{"compound": "intermetallic Mn2PtSn", "space_group": "F-43m, no. 216", "method": "HSE06", "remark": "not the ground state", "calculated bandgap [eV]": 0.0}
{"compound": "zinc telluride ZnTe", "space_group": "P42/mnm, no. 136", "method": "LDA+U+SOC", "calculated bandgap [eV]": 1.1, "measured": "ZnTe (F-43m): band gap = 2.26 eV (bulk)"}
{"compound": "YGa2", "space_group": "P63/mmc", "system": "on the lattice of CaGa2", "method": "LDA", "calculated bandgap [eV]": 0.0, "measured": "unstrained YGa2 (C32, P6/mmm): band gap = 0 eV (a metal, no gap)"}
{"compound": "CdZn4Se4Te", "space_group": "Cm, no. 8", "method": "HSE06", "calculated bandgap [eV]": 1.9}
{"compound": "Ag2InBS4", "space_group": "I-4, no. 82", "system": "biaxial ε∥ = +1%, (001) plane", "method": "sX-LDA", "calculated bandgap [eV]": 1.9}
{"compound": "wurtzite BSb", "method": "r2SCAN", "calculated bandgap [eV]": 1.0}
{"compound": "intermetallic YTiPt", "space_group": "P4/nmm, no. 129", "system": "fixed YScPt cell", "method": "PBEsol+DMFT", "calculated bandgap [eV]": 0.0}
{"compound": "intermetallic MgPt2Ga", "space_group": "I4/mmm, no. 139", "method": "HISS", "calculated bandgap [eV]": 0.0}
{"compound": "lanthanum platinum silicide LaPtSi", "space_group": "I41md, no. 109", "method": "HSE06", "calculated bandgap [eV]": 0.0, "measured": "band gap = 0 eV (tI12, a metal, no gap)"}
{"compound": "In2Al3P4As", "space_group": "R3m", "method": "HSE12s", "calculated bandgap [eV]": 1.3}
{"compound": "Ba2LiO2Br", "space_group": "R-3m, no. 166", "method": "AM05", "calculated bandgap [eV]": 3.0}
{"compound": "ZnAsS", "space_group": "Pmn21, no. 31", "method": "HSE06", "calculated bandgap [eV]": 0.0}
{"compound": "zirconium telluride Zr3Te", "space_group": "Pm-3m, no. 221", "method": "HSE06", "calculated bandgap [eV]": 0.0}
{"compound": "magnesium cadmium zinc oxide Mg2CdZnO4", "space_group": "P4mm, no. 99", "system": "-4.5% (001) biaxial strain, out-of-plane dimension fixed", "method": "HSE06", "calculated bandgap [eV]": 2.0}
{"compound": "HfSn2GeO8", "space_group": "Imm2, no. 44", "method": "DD-r2SCANH", "calculated bandgap [eV]": 4.6}
{"compound": "iron nickel telluride FeNi5Te6", "space_group": "R-3, no. 148", "method": "PBEsol", "calculated bandgap [eV]": 0.0}
{"compound": "C3Si11", "space_group": "R3m, no. 160", "method": "AM05", "calculated bandgap [eV]": 0.0}
{"compound": "hafnium vanadium iodide HfVI6", "space_group": "C2/m, no. 12", "system": "biaxial ε∥ = +1.5%, (0001) plane", "method": "HSEsol", "calculated bandgap [eV]": 2.4}
{"compound": "Ti8Mo2NiPd", "space_group": "I4/mmm", "method": "HSE06", "calculated bandgap [eV]": 0.0}
{"compound": "Cs2SeF4Cl2", "space_group": "I4/m, no. 87", "method": "PBEsol", "calculated bandgap [eV]": 3.1}
{"compound": "SrCaC2O6", "space_group": "R-3, no. 148", "method": "LDA", "calculated bandgap [eV]": 4.7}
{"compound": "Hf2TaSe4Te2", "space_group": "P3m1, no. 156", "system": "under uniaxial strain of +1% in the [1-100] direction, other dimensions fixed", "method": "vdW-DF-cx", "calculated bandgap [eV]": 0.0}
{"compound": "intermetallic CoNi2In3", "space_group": "P4/mmm, no. 123", "method": "LAK", "calculated bandgap [eV]": 0.0}
{"compound": "ordered Ga0.2Al0.8N", "space_group": "I4/m, no. 87", "system": "+0.5% [001] uniaxial strain", "method": "HSE06", "calculated bandgap [eV]": 4.8}
{"compound": "NiAs-type AlAs", "space_group": "P63/mmc, no. 194", "system": "+2.4% (0001) biaxial strain, out-of-plane dimension fixed", "method": "r2SCAN-L", "calculated bandgap [eV]": 0.0, "measured": "unstrained AlAs (F-43m): band gap = 2.16 eV (298 K)"}
{"compound": "intermetallic TiTa2Cr", "space_group": "P4/mmm, no. 123", "method": "r2SCAN", "calculated bandgap [eV]": 0.0}
{"compound": "intermetallic WCo2Cu", "space_group": "I4/mmm, no. 139", "system": "fixed WRh2Cu cell", "method": "HSE06", "calculated bandgap [eV]": 0.0}
{"compound": "Al8As7Sb", "space_group": "P-4m2", "method": "HSE06", "calculated bandgap [eV]": 1.7}
{"compound": "intermetallic Ti5In", "space_group": "P-62m, no. 189", "system": "biaxial ε∥ = -1%, (0001) plane", "method": "HSE06", "calculated bandgap [eV]": 0.0}
{"compound": "ordered Sn0.6Ge0.2Si0.2", "space_group": "R3m, no. 160", "method": "r2SCAN+rVV10", "calculated bandgap [eV]": 0.0}
{"compound": "intermetallic Y2ZnIn", "space_group": "Amm2, no. 38", "method": "r2SCAN", "calculated bandgap [eV]": 0.0}
{"compound": "ordered Ge0.3Si0.7", "space_group": "I-4m2, no. 119", "method": "HSE06", "calculated bandgap [eV]": 0.9, "measured": "Ge0.3Si0.7 (alloy, amorphous): optical gap = 1.5 eV (film, hydrogenated (a-SiGe:H), Tauc plot)"}